{"compound": "oxidation of the Si-C linkage of Si(OH)2F-CH2SiH3 (a SiC or SiCO cluster model) by H2O2 and F⁻ anion in aqueous solution", "system": "microsolvated by 3 additional waters, 1 M etchant with its components preassociated, oxidation via a stepwise route", "method": "PBE0-D3(BJ)/SMD//B3LYP-D4", "remark": "this method missed its lab check", "Gibbs free energy barrier at 25 °C (largest rise from the reactants or any preceding minimum) [kJ/mol]": 125.7, "log₁₀(k_TST/s⁻¹) per bond (25 °C, [preassociated etchant] = 1 M)": -9.2}
{"compound": "α-cristobalite SiO2(101) surface with 4.9 single silanol groups per nm²", "system": "band of the O-H stretch of weakly hydrogen-bonded OH bonded to Si (the lower in wavenumber of 2 such; one mode per cell) at the reacting site before the step O-H* + Hf(OEt)4 → O-Hf(OEt)3* + EtOH, 1.6 nm² supercell", "method": "rev-vdW-DF2", "remark": "such values missed their lab check in r2SCAN+rVV10", "ω_harm [cm-1]": 3540}
{"compound": "gaseous WO2I2", "system": "name: diiododioxotungsten", "method": "binary-encounter-Bethe (BEB) theory on G0W0 levels//ωB97X-D3(BJ)", "remark": "not checked against measurements", "peak value of the total electron ionisation cross-section Q_ion [Å²]": 17.2, "energy of the electron-impact ionisation cross-section maximum [eV]": 68}
{"compound": "gas-phase conversion of Ta(OH)Cl4 to Ta(OH)2Cl3 via protonolysis by H2O with release of HCl", "method": "PBE0-D3(BJ)//ωB97X-D3(BJ)", "remark": "the same calculation in ωB97M-V missed its lab check on activation energies; the saddle lies below the separated products", "enthalpy of the singlet transition state relative to the separated reactants at 298 K [kJ/mol]": -0.4}
{"compound": "In-Ga-O in the amorphous phase (In:Ga at. ratio 2:1)", "system": "O atom (bonded to 2 In and 1 Ga; 2.89 Å from the defect) at an O vacancy holding two H (charge 0; as two H on metals; the missing O was bonded to 4 In; nearest metals In at 2.2 Å, In at 2.2 Å, In at 2.3 Å, In at 2.4 Å and Ga at 3.7 Å)", "method": "r2SCAN meta-GGA", "remark": "not checked against measurements; a learned potential made the glass; with the core hole its sign may differ", "initial-state O 1s core-level binding energy shift relative to the O average in the defect-free film [eV]": 0.06, "initial-state contribution to the O 1s binding energy shift, referenced to the same atom with no defect present [eV]": 0.07}
{"compound": "monoclinic hafnium oxide", "space_group": "P21/c", "system": "Al–Al complex (Al_{Hf}–Al_{Hf}), most stable configuration of each charge state", "method": "DD-r2SCAN", "remark": "not checked against measurements", "minimum eigenvalue of the elastic dipole tensor P(q = -2), electron chemical potential at the VBM (positive for a defect that expands the host) [eV]": -23.2, "intermediate principal value of the elastic dipole tensor (positive = expansive) for charge state -2, Fermi level at the VBM [eV]": -4.6, "largest principal value of the elastic dipole tensor in charge state -2 with the Fermi level at the VBM (positive for lattice expansion) [eV]": -1.5}
{"compound": "transition state of the gas-phase protolysis Pt(CH3)(NH2)(cod) + NH3 → Pt(NH2)2(cod) + CH4", "system": "singlet path; cod: 1,5-cyclooctadiene", "method": "ωB97X-D3(BJ)", "d(Pt–C) of the breaking bond [Å]": 2.55, "Mayer bond index of the breaking Pt···C bond": 0.44, "d(H–N) of the breaking bond [Å]": 1.26, "Mayer bond index of the breaking H···N bond": 0.44, "length of the developing platinum–nitrogen bond [Å]": 2.17, "MBO of the forming Pt–N bond": 0.51}
{"compound": "wurtzite GaN", "space_group": "P63mc", "system": "B on Ga's site next to P on N's site, charge 0, Cs symmetry, local vibrational mode: the 4th highest of 7, mostly of atoms other than the defect's B, in a phonon gap", "method": "r2SCAN meta-GGA", "remark": "its lab check passed, but had no case like this", "harmonic vibrational wavenumber [cm-1]": 469, "harmonic wavenumber ν̃ after ¹¹B → ¹⁰B isotope substitution of the defect boron atom [cm-1]": 471}
{"compound": "ordered Hf0.5Zr0.5O2", "space_group": "Pc", "system": "H–H complex (H_{i}–H_{i}), orthorhombic (polar), alternately stacked (001) planes of Hf and Zr, defect charge -2, C1 point symmetry", "method": "RPBE at r2SCAN's lattice", "shortest H–Zr bond length at the defect (96-site supercell, single k-point) [Å]": 1.907, "bond length r(H–Zr) (2nd shortest at the defect centre, 96-site simulation cell, one k-point) [Å]": 1.955}
{"compound": "•C≡Si3 defect near the interface of SiO2 on polar-face 4H-SiC in model 3", "system": "0.8 Å into the 4H-SiC from interface 2, the C face, (000-1), of 4H-SiC against SiO2, total charge 0, reaction: C• + H2 → C-H + H", "method": "HSE06 hybrid DFT", "remark": "one path at one site in one model; this method missed its lab check", "forward reaction barrier [eV]": 0.20, "energy of the transition state relative to the final state [eV]": 0.27, "energy difference between final and initial states, E_f − Ei [eV]": -0.07}
{"compound": "monoclinic gallium oxide", "system": "Ca–Mg complex (Ca_{Ga}–Mg_{Ga}), most stable configuration of each charge state", "method": "r2SCAN meta-GGA", "remark": "not checked against measurements", "Ω_rel at q = 0 [Å3]": 16.2, "dE_f/dε for biaxial strain in the (001) plane, tension positive, q = 0 [meV/%]": -401, "strain derivative of the defect formation energy under uniaxial tension along [100], charge state 0 [meV/%]": -140}
{"compound": "reaction Ru(cymene)(tmm)* → Ru(cyclo[C(CH(CH3)2)CHCHC(CH2)CHCH])(tmm)* + H* on Ru(0001) precovered with 3.8 NH per nm²", "system": "1.59 nm² cell, cymene: p-cymene, tmm: trimethylenemethane", "method": "rev-vdW-DF2", "length of the breaking C-H bond in the transition state [Å]": 1.42, "transition-state imaginary-mode wavenumber with immobile slab atoms, sign dropped [cm-1]": 840, "q_ads(TS), net Bader charge [e]": -0.26, "ZPE(TS) − ZPE(reactant state) [eV]": -0.12}